First-principles data

Task: estimate the PBE result for the (010) surface of NbSiAs (Cmcm).
Answer: work function 5.0 eV

Task: estimate the r2SCAN+rVV10 result for a (110) slab of tetragonal ThIrSn3 (#107).
Answer: work function 4.5 eV

Task: estimate the r2SCAN+rVV10 result for a (110) slab of tetragonal LaAgSi (#109).
Answer: work function 3.6 eV

Task: estimate the r2SCAN+rVV10 result for a (112) slab of monoclinic NiS2 (nickel disulfide) (#15) (no spin).
Answer: work function 5.2 eV

Task: estimate the r2SCAN result for a (109) slab of tetragonal Mg4PdPt4 (#139).
Answer: work function 4.5 eV

Task: estimate the PBE result for the (100) surface of Cs3Cu8Se6 (C2/m).
Answer: work function 3.2 eV

Task: estimate the r2SCAN result for a (11-22) slab of hexagonal Mo5N6 (#193).
Answer: work function 4.4 eV

Task: estimate the r2SCAN result for a (001) slab of tetragonal LaIrZnSnSi (#129).
Answer: work function 4.1 eV